## Ni₄RuZn₅ [Pmmm]
r2SCAN results
volume: 12.0 Å³ per atom

## K2NiCl5 [I4mm]
r²SCAN+U+rVV10 results
volume: 26.4 Å³ per atom

## NiGe₄ [P4/mmm]
r²SCAN+rVV10 results
volume: 16.9 Å³ per atom

## Ca₂TiIrO₆ [P2₁/c]
r2SCAN results
volume: 11.3 Å³ per atom